Calculations on the splitting of surface-bound C₂H₂ into 2 surface-bound CH fragments on rhodium(111) with a pre-existing boron coverage of 23.8 atoms per nm² (periodic surface cell of 1.01 square nanometres) with harmonic transition-state theory on rev-vdW-DF2 (remark: this method missed its lab check on clean surfaces' barriers; the layer has a lower arrangement that the search missed; the surface itself rearranges; counts from the reactant's rearranged layer; the top may be too high, as its layer is in a higher form than the reactant's) yield a base-10 logarithm of the reactive sticking coefficient at 300 °C of 0.0.
With harmonic transition-state theory on RPBE//rev-vdW-DF2, we obtain for NH₃(a) → NH₂(a) + H(a) on the Ru(101̄5) surface with a preadsorbed oxygen density of 8.9 atoms/nm² (periodic surface cell of 1.35 square nanometres) (remark: the barrier may be too high, as the path starts above the reactants' lowest state; the layer rearranges into a higher form than its reference, and a lower one may exist; the search may have missed a lower arrangement of the layer; any barrier to entering the layer is left out) a log10(s_r) at 300 °C, with s_r the reactive sticking coefficient without blocking by the layer of -8.0.
With harmonic transition-state theory on r2SCAN+rVV10//rev-vdW-DF2, we obtain for N₂H₄* dissociation to NH₂NH* and H* on the PhEt-covered Mo(110) surface (1.1 PhEt/nm²) (1.75 nm² cell, PhEt: ethylbenzene) (remark: the same calculation in rev-vdW-DF2 missed its lab check on clean surfaces' barriers; any barrier to entering the layer is left out) a log10(s_r) at 300 °C, with s_r the reactive sticking coefficient without blocking by the layer of 0.0.
Calculations on the reaction Cu(iPr-amd)* → Cu(CH3CH(CH2)NC(CH3)NCH(CH3)CH3)* + H* on Al-terminated θ-CuAl2(001) precovered with 3.8 CH3 per nm² (1.83 nm² cell, iPr-amd: N,N'-diisopropylacetamidinate) with harmonic transition-state theory on RPBE//rev-vdW-DF2 (remark: the surface itself rearranges; the search may have missed a lower arrangement of the layer; may be too fast, as any rise to the separated fragments isn't counted) yield a log10(s_r) at 300 °C, with s_r the reactive sticking coefficient without blocking by the layer of -1.2.